With LAK on r²SCAN geometries, we obtain for an O atom (bonded to 3 Ga and 1 Zn; 2.71 Å from the defect) at an O vacancy (charge +2; the missing O was bonded to 1 In, 1 Ga and 1 Zn; nearest metals Zn at 2.0 Å, In at 2.3 Å, Ga at 2.9 Å, Zn at 3.2 Å and Ga at 3.3 Å) in InGaZnO$_4$ (amorphous, low density, 4.75 g/cm³) (remark: such values missed their lab check; a learned potential made the glass) a ¹⁷O NMR quadrupolar coupling parameter C_Q of 1.71 MHz.
Calculations on an O atom (bonded to 3 In and 1 Zn; 3.65 Å from the defect) at an O vacancy (charge 0; the missing O was bonded to 1 In and 3 Zn; nearest metals Zn at 1.8 Å, Zn at 1.8 Å, Zn at 1.8 Å, In at 2.2 Å and Zn at 3.1 Å) in amorphous indium zinc oxide with an atomic In:Zn ratio of 1:3 with LAK on r²SCAN geometries (remark: such values missed their lab check; a learned potential made the glass; includes a lasting rearrangement of the glass) yield a ¹⁷O NMR quadrupolar coupling parameter C_Q of -1.75 MHz.
Calculations on an O atom (bonded to 3 In and 1 Zn; 2.89 Å from the defect) at an O vacancy (charge 0; the missing O was bonded to 4 In; nearest metals In at 1.6 Å, In at 2.0 Å, In at 2.2 Å, In at 2.6 Å and Ga at 3.7 Å) in amorphous In-Ga-Zn-O (In:Ga:Zn = 4:1:1) with LAK on r²SCAN geometries (remark: such values missed their lab check; a learned potential made the glass; it may ionize in a larger cell) yield a ¹⁷O NMR quadrupolar coupling parameter C_Q of 1.25 MHz.
With HSE06 on r²SCAN geometries, we obtain for an O atom (bonded to 1 In, 1 Ga and 2 Zn; 3.04 Å from the defect) at an O vacancy (charge 0; the missing O was bonded to 1 Ga and 2 Zn; nearest metals Ga at 1.5 Å, Zn at 1.6 Å, Zn at 1.7 Å, Zn at 3.2 Å and Ga at 3.3 Å) in amorphous In-Ga-Zn-O (In:Ga:Zn = 1:1:2) (remark: such values missed their lab check; a learned potential made the glass) a ¹⁷O NMR quadrupolar coupling parameter C_Q of 3.08 MHz.
Calculations on an O atom (bonded to 3 In at 2.07 to 2.19 Å) in amorphous In$_2$O$_3$ (defect-free, quenched sample 4) with LAK on r²SCAN geometries (remark: such values missed their lab check; a learned potential made the glass) yield a ¹⁷O NMR quadrupolar coupling parameter C_Q of 5.61 MHz.
Calculations on an O atom (bonded to 2 In and 1 Zn; to 2 In and 2 Zn without the defect; 2.21 Å from the defect) at an O vacancy holding two H (charge +2; as one H on metal and a hydroxyl; the missing O was bonded to 1 In, 1 Ga and 1 Zn; nearest metals Zn at 1.7 Å, Ga at 2.0 Å, In at 2.8 Å, Zn at 3.3 Å and Zn at 3.3 Å) in amorphous In-Ga-Zn-O (In:Ga:Zn = 5:1:6) with DFT-r2SCAN (remark: such values missed their lab check; a learned potential made the glass) yield a ¹⁷O NMR quadrupolar coupling parameter C_Q of 4.93 MHz and a η$_Q$ of 0.59.
With HSE06 on r²SCAN geometries, we obtain for an O atom (bonded to 3 In and 1 Ga; 3.78 Å from the defect) at an O vacancy holding one H (charge -1; as H on metal; the missing O was bonded to 2 In and 1 Zn; nearest metals In at 1.6 Å, In at 2.1 Å, In at 2.2 Å, Zn at 2.6 Å and Zn at 3.1 Å) in amorphous In-Ga-Zn oxide (In:Ga:Zn = 3:1:1) (remark: such values missed their lab check; a learned potential made the glass; it may ionize in a larger cell; metals trap two of the electrons, and in HSE06 such forms are almost never as stable as charge +1; the sign means little, as η is near 1) a ¹⁷O NMR quadrupolar coupling parameter C_Q of -2.69 MHz.
With LAK on r²SCAN geometries, we obtain for an O atom (bonded to 2 In and 1 Ga; 3.49 Å from the defect) at interstitial H (charge -1; as H on metal; nearest metals Ga at 1.7 Å, Ga at 2.2 Å, In at 2.3 Å, In at 2.9 Å and Ga at 3.1 Å) in amorphous In-Ga oxide (In:Ga = 1:1) (remark: such values missed their lab check; a learned potential made the glass; usually not the lowest form at this charge; includes a lasting rearrangement of the glass) a ¹⁷O NMR quadrupolar coupling parameter C_Q of 4.00 MHz.